formula & case & functional & remark & result \\
\hline
MgAl$_2$S$_4$/MoTe$_2$ vdW heterojunction & - & r²SCAN+rVV10 with HSE06 band edges & - & conduction band offset E$_c$(top layer) − E$_c$(bottom layer) 0.716 eV \\
crystalline Ta$_3$ZrC$_4$ in contact with amorphous HfO$_2$, with 4.5 O/nm² at the interface & - & r²SCAN & a learned potential made the glass & work function of the separated electrode 4.973 eV \\
Nb$_3$Ge/Ge(111) Schottky junction & - & r²SCAN & - & interfacial energy 0.64 J/m² \\
TiAl(101) on ZrO2(−111) (baddeleyite structure) & - & r²SCAN+rVV10 & this method failed a lab check: a work of adhesion's change between two substrates & interface separation energy 1.57 J/m²; W$_{ad}$ (capped at 2γ_metal) 1.57 J/m²; Young's contact angle 104 degrees \\
Fddd Ag2SO4(011) on P-4m2 Si3Ge(110) [diamond structure (100)] & - & r²SCAN+rVV10 & - & work of separation per unit area 1.58 J/m²; shortest interfacial contact distance 1.74 Å; dipole-induced potential shift at the interface -0.21 eV \\
TiSi(110)/CaNb$_2$O$_6$(010) interface & - & r²SCAN+rVV10 with HSE06 band edges & this method failed a lab check: a barrier's change between two metals on one substrate & φ$_{Bn}$ 1.08 eV; φ$_{Bp}$ 4.20 eV \\
interface of Ba$_x$Sr$_{1-x}$HfO$_3$ (x = 0.5) with PbSnO$_3$ on PbHf$_{0.75}$Sn$_{0.25}$O$_3$(001) & - & a dielectric-dependent hybrid+SOC & - & valence band offset E$_v$(first layer) − E$_v$(second layer) -0.807 eV; theoretical E$_g$(first layer) 5.969 eV; theoretical E$_g$(second layer) 3.046 eV \\
amorphous Al$_{0.9}$Y$_{0.1}$O$_{1.5}$/4H-SiC & - & r²SCAN with hybrid band edges & a learned potential made the glass; this method failed a lab check: barrier for electrons & electron tunneling barrier 0.929 eV \\
B-terminated MoB$_2$(0001) with a Cu(111) overlayer & - & r²SCAN+rVV10 & - & interface separation energy 3.29 J/m²; W$_{ad}$ (capped at 2γ_metal) 3.29 J/m²; Young's contact angle 39 degrees; equilibrium interface separation d$_{eq}$ 1.86 Å \\
HfSe$_3$(10-1) deposited on InP(110) & - & r²SCAN+rVV10 & - & work of separation per unit area 0.60 J/m²; shortest interfacial contact distance 2.31 Å; dipole-induced potential shift at the interface 1.12 eV \\
ScAs/4H-SiC(0001) Schottky junction & - & r²SCAN with HSE06 band edges & this method failed its lab check & φ$_{Bn}$ 1.26 eV; φ$_{Bp}$ 1.88 eV \\
NbRu(101) deposited on SnF$_3$(110) & - & r²SCAN+rVV10 & - & shortest interfacial contact distance 1.90 Å; dipole-induced potential shift at the interface -1.12 eV \\
ZrN(001) with a Cr(110) overlayer & - & r²SCAN+rVV10 & - & interface separation energy 2.55 J/m²; W$_{ad}$ (capped at 2γ_metal) 2.55 J/m²; Young's contact angle 101 degrees; equilibrium interface separation d$_{eq}$ 2.40 Å \\
CaCd$_2$Sb$_2$(0001) deposited on cubic ZrO$_2$(111) & - & r²SCAN+rVV10 & - & work of separation per unit area 0.45 J/m²; shortest interfacial contact distance 2.45 Å; dipole-induced potential shift at the interface 0.57 eV \\
MgO(100) deposited on Pb$_2$O$_3$(10-1) & - & r²SCAN+rVV10 with HSE06 band edges & - & valence band offset E$_v$(film) − E$_v$(substrate) 0.20 eV; conduction band offset E$_c$(film) − E$_c$(substrate) 4.90 eV \\
hexagonal MoTe$_2$(0001) deposited on CaZn$_2$P$_2$(0001) & - & r²SCAN+rVV10 & - & work of separation per unit area 0.38 J/m²; shortest interfacial contact distance 3.23 Å; dipole-induced potential shift at the interface -0.35 eV \\
InGaSb$_2$(100) [zincblende (110)] deposited on ScNiBi(110) & - & r²SCAN+rVV10 with HSE06 band edges & - & valence band offset E$_v$(film) − E$_v$(substrate) -0.53 eV; conduction band offset E$_c$(film) − E$_c$(substrate) -0.62 eV \\
SrMg$_2$As$_2$(10-11) deposited on FeF$_2$(101) & - & r²SCAN+rVV10 & - & work of separation per unit area 0.92 J/m²; shortest interfacial contact distance 2.04 Å; dipole-induced potential shift at the interface -0.90 eV \\
In(101) deposited on SrZnO$_2$(001) & - & r²SCAN+rVV10 & this method failed a lab check: work of separation & work of separation per unit area 1.11 J/m² \\
Sc$_5$Si$_3$/BAs(001) Schottky junction & - & r²SCAN & - & interfacial energy 0.08 J/m² \\
Pt$_2$Si(112)/LaVO$_4$(010) interface & - & r²SCAN+rVV10 with HSE06 band edges & this method failed a lab check: a barrier's change between two metals on one substrate & φ$_{Bn}$ 1.33 eV; φ$_{Bp}$ 3.78 eV \\
double-layer ZrNBr & - & r²SCAN+rVV10 & this method failed a lab check: normal stiffness & out-of-plane interlayer force constant per unit area 50.0 GPa/nm \\
interface of BaSnO$_3$ with YLuO$_3$ on LaScO$_3$(001) & - & a dielectric-dependent hybrid+SOC & - & valence band offset E$_v$(first layer) − E$_v$(second layer) -1.191 eV; theoretical E$_g$(first layer) 3.431 eV; theoretical E$_g$(second layer) 6.366 eV \\
Al in place of Si at the interface of NiSi2(111) on Si(111), type B & 1.95×10¹⁴ per cm² & HSE & an idealized interface; the same calculation in r2SCAN failed its lab check & energy on the substitutional site in the interior of Si relative to the main interface site 1.73 eV; E(Si site, 3rd atomic layer of Si) − E(main interface site) 1.65 eV; relative energy ΔE at the substitutional Si site in the third atomic layer of NiSi$_2$ (main interface site taken as zero) 0.00 eV; relative energy (Si site in bulk-like NiSi$_2$ vs. main interface site) -0.51 eV \\
In2Se3-tet/GaSe vdW heterojunction & - & r²SCAN+rVV10 with HSE06 band edges & - & conduction band offset E$_c$(top layer) − E$_c$(bottom layer) -0.622 eV \\
P63/mmc BaAgSb(10-10) on P21/c La2SiO5(010) & - & r²SCAN+rVV10 & - & work of separation per unit area 0.46 J/m²; shortest interfacial contact distance 2.43 Å; dipole-induced potential shift at the interface 0.44 eV \\
Nb$_6$C$_5$(11-1)/tetragonal HfO$_2$(101) interface & - & r²SCAN+rVV10 with HSE06 band edges & this method failed a lab check: a barrier's change between two metals on one substrate & φ$_{Bn}$ 1.82 eV; φ$_{Bp}$ 4.48 eV \\
Mo$_5$Si$_3$/Si(111) Schottky junction, with interfacial Ir & - & r²SCAN & - & interfacial energy 0.86 J/m² \\
CaTiO$_3$(001) deposited on CeO$_2$(110) & - & r²SCAN+rVV10 & - & work of separation per unit area 1.23 J/m²; shortest interfacial contact distance 2.33 Å; dipole-induced potential shift at the interface 0.32 eV \\
B-terminated HfB$_2$(0001) with an Os(0001) overlayer & - & r²SCAN+rVV10 & - & interface separation energy 5.25 J/m²; W$_{ad}$ (capped at 2γ_metal) 5.25 J/m²; Young's contact angle 64 degrees; equilibrium interface separation d$_{eq}$ 1.92 Å \\
Fm-3m HfO2(110) on Pca21 ZrO2(110) & - & r²SCAN+rVV10 & - & work of separation per unit area 3.97 J/m²; shortest interfacial contact distance 2.11 Å; dipole-induced potential shift at the interface -0.04 eV \\
Ca$_3$Ti$_2$O$_7$(100) deposited on HoN(100) & - & r²SCAN+rVV10 & - & work of separation per unit area 0.96 J/m²; shortest interfacial contact distance 2.30 Å; dipole-induced potential shift at the interface -1.04 eV \\